Simulation summary

formula & symmetry & system & theory & remark & result & observed \\
\hline
NbNiSi & #216 & - & DFT (PBEsol) & - & ΔH$_{f}$ -0.42 eV atom⁻¹ & - \\
CoAl & Cm & -1% biaxial strain in the (010) plane & DFT (PBEsol) & - & largest Co–ligand distance in the first coordination shell 2.848 Å; relative change in the (010) interplanar spacing 0.885 % & - \\
TaMnB$_{2}$ & #38 & (010) biaxial strain, ε = +1.5% & DFT (PBEsol) & - & magnetization M 0.45 μB/atom & - \\
BaSrNiWO$_{6}$ & #216 & +0.8% axial strain in the [001] direction & DFT (PBEsol) & - & calculated band gap 0.80 eV & - \\
Cr2PBr2I & Pmm2 & - & DFT (LDA) & - & density of states within about 0.2 eV of the Fermi energy 0.331 states/eV per atom; spin polarisation of the electronic states near the Fermi level 98.89 %; largest single-site spin moment (m$_{max}$) 3.005 Bohr magnetons & - \\
CdHg3SeTe3 & P4/mmm & - & PW91 & - & density of states within about 0.2 eV of the Fermi energy 0.524 states/eV per atom & - \\
V3Al & Pm-3n & no spin & DFT (PBE) & - & density of states within about 0.2 eV of the Fermi energy 1.953 states/eV per atom; energy relative to the solution obtained from ferromagnetic initial spins 1.95 meV per V atom & - \\
BaSrNiAsO$_{6}$ & #216 & +3% axial strain in the [001] direction & DFT (PBEsol) & - & strain energy per atom 5.341 meV/atom; applied uniaxial stress (σ > 0 for tension) 4.579 GPa & - \\
SnMgO$_{2}$ & #129 & - & DFT (LDA) & - & ΔH$_{f}$ -2.10 eV atom⁻¹ & - \\
AgCu$_{2}$Ga & #216 & lattice fixed to that of AgCu$_{2}$Al & DFT (PBEsol) & - & lowest q = 0 optical phonon frequency ν$_{opt}$ (minus sign if imaginary) 133.1 cm^-1 & - \\
Sn$_{2}$SiGeO$_{8}$ & #47 & - & HSE06@PBE & - & calculated band gap 3.40 eV & - \\
chalcopyrite LiInS$_{2}$ & #122 & - & DFT (PBE) & - & calculated band gap 2.17 eV & LiInS2 (Pna21): band gap = 3.59 eV (298 K) \\
CoNiGe & #156 & - & DFT (LDA) & - & density of states within about 0.2 eV of the Fermi energy 0.785 states/eV per atom; largest single-site spin moment (m$_{max}$) 0.000 Bohr magnetons & - \\
Hf$_{3}$ZrO$_{8}$ & #111 & (001) biaxial strain, ε = -1.2% & DFT (PBEsol) & - & a 4.975 Å; unit-cell edge length c 5.171 Å; calculated density 9.791 g/cm3; average nearest-neighbour interatomic distance 2.046 Å; minimum first-shell distance around Zr 2.068 Å; largest Zr–ligand distance in the first coordination shell 2.068 Å & - \\
SiSn & #160 & +1.8% shear deformation between [1$\bar{1}$00] and [11$\bar{2}$0] & DFT (PBEsol) & doubtful & strain energy per atom 0.493 meV/atom & - \\
GeC$_{5}$Si$_{2}$ & #8 & -1% axial strain in the [100] direction & DFT (r2SCAN) & - & a 9.766 Å; b 2.991 Å; unit-cell edge length c 5.229 Å; calculated density 4.160 g/cm3; average nearest-neighbour interatomic distance 1.740 Å; minimum first-shell distance around C 1.569 Å & - \\
InTaCl$_{8}$ & #3 & (010) biaxial strain, ε = +1.5% & PBE+D3(BJ) & - & strain energy per atom 0.445 meV/atom; mean in-plane stress σ$_{∥}$ (positive = tensile) 0.259 GPa & - \\
NbN & #194 & lattice fixed to that of ZrN & DFT (PBE) & - & calculated band gap 0.00 eV & unstrained NbN (δ, cubic, Fm-3m): band gap = 0 eV (a metal, no gap) \\
ZrWO$_{5}$ & #107 & - & r2SCAN+rVV10 & - & ΔH$_{f}$ -2.73 eV atom⁻¹ & - \\
Sn3GeO8 & Cmmm & -1% uniaxial strain along [010] & DFT (PBEsol) & - & electron effective mass 0.18 m₀ & - \\
SnSi3O8 & C2 & - & DFT (PBEsol) & - & volume 15.6 A^3/atom & - \\
K$_{2}$BaGeO$_{4}$ & #82 & - & AM05 & - & electron effective mass 0.45 m₀ & - \\
H$_{2}$TeO$_{3}$ & #1 & at 5 gigapascals & DFT (r2SCAN) & - & calculated band gap 3.57 eV & - \\
HfW$_{2}$N$_{3}$ & #10 & lattice fixed to that of HfNb$_{2}$N$_{3}$ & DFT (PBE) & - & density of states within about 0.4 eV of the Fermi energy 0.519 states/eV per atom & - \\